Ag2AuVSe4 in P-42m / AM05+U (remark: doubtful: the cell and its end members may not have kept one structure) / enthalpy of mixing ΔH<sub>mix</sub> from the P-43m end members Au<sub>3</sub>VSe<sub>4</sub> and Ag<sub>3</sub>VSe<sub>4</sub> -0.130 meV/atom